Ag2CuSbTe4 [No. 121] by mBEEF => density of states within about 0.2 eV of the Fermi energy 0.375 states/eV per atom
BaLaZr2O5 [No. 123], fixed BaLaTi2O5 cell by r2SCAN+D3(BJ)-ATM => density of states within about 0.2 eV of the Fermi energy 0.157 states/eV per atom